With M06-HF, we obtain for C18H4I4N4S4 in P-1 (at 6 GPa) a theoretical VBM–CBM gap of 6.64 eV. With PBEsol, we obtain for Sr2SnSb2 in Cmc21 a lowest ω_opt(Γ) (< 0 if imaginary) of 37.23 cm⁻¹. Calculations on Ag3Ru4 in R-3m with PBEsol yield a mean atomic volume of 14.8 Å^3/atom. Calculations on Ag6CdGa in P4/mmm (on the lattice of Ag6ZnGa) with HSE06 yield an electronic density of states near the Fermi level (within about 0.2 eV) of 0.279 states/eV per atom. With LDA, we obtain for Ni7Si in P-6m2 an elastic constant C13 of 167.6 GPa, an elastic constant C33 of 436.9 GPa, an elastic constant C44 of 67.04 GPa, a largest on-site spin moment of 0.407 μ_B, a magnetocrystalline anisotropy per atom (positive favours an easy axis over an easy plane) of -0.006 meV/atom and a Ku of -0.101 MJ/m³. With MACE-MPA-0 (machine-learned potential), we obtain for Mg4HgS2Te3 in Cm a mean atomic volume of 30.5 Å^3/atom. Calculations on delta-Ni5Ga3 with PBEsol yield a theoretical VBM–CBM gap of 0.00 eV. Calculations on ScAlBr6 in Fm-3m with DD-r²SCANH yield a theoretical VBM–CBM gap of 3.40 eV.